DFT results

- WSe6ICl6 [P-1, triclinic], Cl_{Se}[0] defect (site 3 of 3), supercell of 28 atoms: r2SCAN meta-GGA N(E) within ~0.4 eV of EF 0.542 states/eV per atom
- NbSiSb [P4/nmm, tetragonal]: optB88-vdW N(E) within ~0.4 eV of EF 0.230 states/eV per atom
- Si4GeSn3 [Cmm2, orthorhombic], V_{Si}[0] defect (next to 1 Ge, 2 Si and 1 Sn), supercell of 32 atoms: mBEEF N(E) within ~0.4 eV of EF 0.200 states/eV per atom
- Sr2CaZn3Sn4 [C222], La substituting for Sr, 1 in 6: r2SCAN meta-GGA N(E) within ~0.4 eV of EF 0.221 states/eV per atom
- WTiCrN3 [P3m1, trigonal]: DFT (PBEsol) N(E) within ~0.4 eV of EF 0.508 states/eV per atom
- Ni3Ta [P63/mmc, hexagonal], V_{Ta}[0] defect, supercell of 24 atoms: r2SCAN+rVV10 N(E) within ~0.4 eV of EF 0.464 states/eV per atom
- BiGaPt5 [P4/mmm, tetragonal], Sn_{Bi} defect, sublattice concentration 1/4: HSE06 hybrid DFT N(E) within ~0.4 eV of EF 0.252 states/eV per atom
- Hf3AlN [Cmcm], Cd substituting for Hf (14-fold site), 1 in 18: HSE06 hybrid DFT N(E) within ~0.4 eV of EF 0.390 states/eV per atom
- Fe4RhPt [F-43m]: r2SCAN+rVV10 N(E) within ~0.4 eV of EF 0.576 states/eV per atom, spin polarization P close to the Fermi level -51.53 %, largest single-site spin moment (m_max) 2.927 Bohr magnetons
- FePt2Ni [P4/mmm], Cd substituting for Ni, 25% Cd: HSE06 hybrid DFT N(E) within ~0.4 eV of EF 0.338 states/eV per atom, spin polarization P close to the Fermi level -45.03 %, net spin magnetisation per cell 20.79 Bohr magnetons, largest single-site spin moment (m_max) 3.743 Bohr magnetons
- Ru3Sc3Ge2Si [P-62m, hexagonal], Sc_{Ru}[0] defect, supercell of 27 atoms: HSE06 hybrid DFT N(E) within ~0.4 eV of EF 0.269 states/eV per atom
- Ni3Pt2Co2 [Cm, monoclinic]: r2SCAN meta-GGA N(E) within ~0.4 eV of EF 1.001 states/eV per atom, spin polarization P close to the Fermi level -68.32 %, largest single-site spin moment (m_max) 1.976 Bohr magnetons